First-principles data

At the r²SCAN+U+rVV10 level, EuFe₂Br₈ (C2/m, No. 12) shows a formation energy from the elements of -1.08 eV atom⁻¹.
According to r2SCAN, NaLa₂BiO₆ (P2₁/c, No. 14) has a formation energy from the elements of -2.54 eV atom⁻¹.
At the r2SCAN level, VFe₃Ga (Cmcm, No. 63) shows a formation energy from the elements of -0.13 eV atom⁻¹.
At the r2SCAN level, Sr₃Al₂ (Cmmm, No. 65) shows a formation energy from the elements of -0.16 eV atom⁻¹.